Calculated properties

HSE06 hybrid DFT run on zincblende gallium(III) arsenide [#216], pair made of Mg on the Ga site and an As-site vacancy, charge +1, spin 1/2, about C3v symmetry, nucleus: As with 4 Ga at 2.43 to 2.49 Å, 2.43 Å from the atom with the most spin, mean of 3 alike (remark: this charge is never the stable one; not fully relaxed) finished: ⁷⁵As nuclear quadrupole coupling constant = 38.0 MHz, quadrupole asymmetry parameter = 0.16, Voronoi atomic spin population ρ = 0.015 electrons, p-orbital spin population in the atom's PAW sphere = 0.006 electrons, atomic d spin population ρ_d (PAW sphere) = 0.001 electrons